alpha-trisilicon tetranitride (P31c), erbium-for-silicon substitution, on the 6c site with 4 N neighbours at a mean 1.74 Å | r2SCAN (remark: this charge state isn't settled) | nearest-neighbour distance dNN of Er (neighbour: N), charge -3 2.09 Å | erbium displacement from the lattice site in the -3 charge state 0.22 Å
Ta3N5 (Cmcm), Er on Ta's site, on the 4c site with 6 N neighbours at a mean 2.08 Å | DD-RSH-CAM (remark: this charge state isn't settled) | nearest-neighbour distance dNN of Er (neighbour: N), charge +4 2.22 Å | erbium displacement from the lattice site in the +4 charge state 2.36 Å | nearest-neighbour distance dNN of Er (neighbour: N), charge +3 2.19 Å | erbium displacement from the lattice site in the +3 charge state 0.18 Å | nearest-neighbour distance dNN of Er (neighbour: N), charge +2 2.28 Å | erbium displacement from the lattice site in the +2 charge state 0.26 Å